DFT results

When a Sc-for-Sn substitution in strontium stannate (space group Imma) (1 in 6) is calculated with GGA-PBEsol, the unit-cell parameter a is 5.712 Å, the b is 8.067 Å, the c lattice constant is 5.765 Å, the mean dopant-site bond length (CN = 6) is 2.076 Å and the ΔV/V (per-atom volumes) is 0.353 %. We ran HSE on a neutral Sb-on-Ga antisite (site 2 of 4) in InGa4AlSb6 (space group Pm) (24-atom cell) and found that its computed occupied-unoccupied gap is 0.000 eV. When a neutral missing Pt atom (13-fold site) in SrPt4B (space group P6/mmm) (36-atom cell, from the pure elements) is calculated with MS1 (remark: doubtful: it includes the strain energy of another functional's geometry), the formation energy E_f is 1.97 eV. We ran PET-OMat-S (machine-learned potential) on the neutral As self-interstitial in Ga3AsSb2 (space group Pmm2) (24-atom cell, from the pure elements) and found that its formation energy E_f is 1.99 eV. When the (110) surface plane of YMnAu4 (space group P4/mmm) (5.0 Å film) is calculated with HSE, the maximum atom-resolved spin moment is 4.639 Bohr magnetons. We ran r²SCAN on the (110) surface of InAlBi2 (space group I-42d) (7.0 Å film) and found that its conduction band minimum below the vacuum level is 4.27 eV. We ran PET-OMat-S (machine-learned potential) on CdHg3S2SeTe (space group Amm2) and found that its atomic volume is 30.2 Å³/atom. When an Au-for-Cu substitution (site 2 of 3) in TiCu3Zn4 (space group P4/mmm) (1 in 12) is calculated with SevenNet-l3i5 (machine-learned potential) (remark: doubtful: it relaxed to a cell whose proportions differ from the given one's by over 8%), the energy of substitution is -0.52 eV. We ran AM05 on SnGePt2O8 (space group Immm) and found that its atomic volume is 11.0 Å³/atom. When the (110) surface of BaGeP2 (space group I-42d) (20.3 Å film) is calculated with HISS, the ionisation energy is 4.24 eV. When an isolated sheet of Li2PdI6 (space group P-31m) (2 layers) is calculated with mBEEF, the conduction band minimum below the vacuum level is 5.45 eV. When the (100) surface of Ti5Au2Al (space group I4/mmm) (4.0 Å film) is calculated with EAM (force field), the surface energy σ is 1.21 J/m2. We ran HISS on the (100) surface of CaPdBN (space group P4/nmm) (13.1 Å film) and found that its conduction band minimum below the vacuum level is 2.94 eV. When the (10-10) surface plane of MgZn5Se4Te2 (space group P31m) (18.5 Å film) is calculated with HSE, the surface energy σ is 0.25 J/m2. We ran r²SCAN on CaAuZn2Ga (space group Fmm2) and found that its unit-cell parameter a is 5.956 Å, its b is 5.969 Å, its c lattice constant is 10.94 Å, its mass density is 7.474 g/cm3, its nearest-neighbor distance averaged over all atoms is 2.661 Å and its average bond length from Zn to its 8 closest atoms is 2.778 Å. We ran GGA-PBEsol on the (10-10) surface plane of 2H-cuprous aluminate (9.9 Å film) and found that its computed bandgap is 1.49 eV. When Hf3ZrMo2Si4 (space group Amm2) is calculated with GGA-PBEsol, the bulk modulus K is 182 GPa. When Nb3GaC (space group Cmcm) is calculated with optPBE-vdW, the N(E) within ~0.4 eV of E_F is 0.458 states/eV per atom. We ran WC on IrBiTe (space group P213) (remark: doubtful: it includes the strain energy of another functional's geometry) and found that its heat of formation is -0.22 eV atom⁻¹. We ran HSE on the (100) surface plane of CaAuInGa (space group C2/m) (10.4 Å film) (remark: doubtful) and found that its N(E) within ~0.2 eV of E_F is 0.316 states/eV per atom. We ran DFT-LDA on a Si-for-As substitution (site 2 of 4) in Mn4As6S3 (space group R3m) (1 in 12) and found that its N(E) within ~0.4 eV of E_F is 0.493 states/eV per atom. When an Au-for-Cu substitution (next to 8 Al and 4 Pt) in Pt3Cu2Al3 (space group P4mm) (1 in 8) is calculated with GGA-PBEsol, the energy of substitution is -0.40 eV. We ran GGA-PBEsol on the (10-10) surface plane of Ca2YGa6 (space group P6/mmm) (19.0 Å film) and found that its N(E) within ~0.2 eV of E_F is 0.515 states/eV per atom. We ran PET-OMAD-S (machine-learned potential) on V2W6Sn (space group Immm) and found that its bulk modulus K is 242 GPa. When a neutral Pt-on-Zn antisite (site 2 of 2) in TaPt4Zn3 (space group P4/mmm) (32-atom cell) is calculated with HISS, the N(E) within ~0.4 eV of E_F is 0.275 states/eV per atom. When a Mn-for-Zn substitution (6-fold site) in Zn2Mo3O8 (space group P6_3mc) (1 in 4) is calculated with HSE, the net spin magnetic moment per cell is 5 Bohr magnetons and the maximum atom-resolved spin moment is 4.375 Bohr magnetons. We ran DFT-LDA on Co substituting for Ru in RuAl6 (space group Cmcm) (1 in 4) (remark: doubtful: it includes the strain energy of another functional's geometry) and found that its energy of substitution is 0.78 eV. We ran GGA-PBEsol on Sc3Ti5N8 (space group R-3m) and found that its N(E) within ~0.4 eV of E_F is 0.344 states/eV per atom. We ran HSEsol on the (001) surface plane of Nb5Ru6Pd (space group Immm) (12.7 Å film) and found that its N(E) within ~0.2 eV of E_F is 0.540 states/eV per atom. We ran HSE on Zr2Ge (space group I4/mcm) (remark: doubtful: it includes the strain energy of another functional's geometry) and found that its heat of formation is -0.84 eV atom⁻¹. We ran HSE on V substituting for Ti in Ti4N5 (space group I4/m) (1 in 16) (remark: doubtful: it includes the strain energy of another functional's geometry) and found that its energy of substitution is 1.45 eV. We ran DFT-LDA on W2MoAl8 (space group C2/m) (remark: doubtful: the average over energy may be far from the value at the Fermi level itself, and can even change the other way) and found that its N(E) within ~0.4 eV of E_F is 0.226 states/eV per atom.